Formula; Case; Theory; Result
isolated system of one neutral potassium atom and one neutral thallium atom; putative electronic ground state; scalar-relativistic r²SCAN; "energy of the next electron configuration found above the lowest (2.2 Å apart) 0.65 eV; energy of the next electron configuration found above the lowest (2.4 Å apart) 0.37 eV; energy of the next electron configuration found above the lowest (2.6 Å apart) 0.10 eV; energy of the next electron configuration found above the lowest (2.8 Å apart) 0.14 eV; energy of the next electron configuration found above the lowest (3 Å apart) 0.34 eV"
isolated system of one neutral neon atom and one neutral rubidium atom; putative electronic ground state; scalar-relativistic r²SCAN; "energy of the next electron configuration found above the lowest (1 Å apart) 0.78 eV; energy of the next electron configuration found above the lowest (1.1 Å apart) 0.92 eV"
an isolated pair of neutral Ar and Cs atoms; lowest electronic state found; scalar-relativistic r²SCAN; "energy of the next electron configuration found above the lowest (0.25 Å apart) 0.13 eV; energy of the next electron configuration found above the lowest (0.3 Å apart) 0.22 eV; energy of the next electron configuration found above the lowest (0.8 Å apart) 0.25 eV; energy of the next electron configuration found above the lowest (1 Å apart) 0.45 eV; energy of the next electron configuration found above the lowest (1.1 Å apart) 0.22 eV; energy of the next electron configuration found above the lowest (1.2 Å apart) 0.72 eV"
an isolated pair of neutral Sb and I atoms; lowest electronic state found; scalar-relativistic r²SCAN; "energy of the next electron configuration found above the lowest (0.35 Å apart) 0.57 eV; energy of the next electron configuration found above the lowest (0.4 Å apart) 0.81 eV; energy of the next electron configuration found above the lowest (0.45 Å apart) 0.97 eV; energy of the next electron configuration found above the lowest (0.6 Å apart) 0.41 eV; energy of the next electron configuration found above the lowest (0.7 Å apart) 0.01 eV; energy of the next electron configuration found above the lowest (0.8 Å apart) 0.09 eV"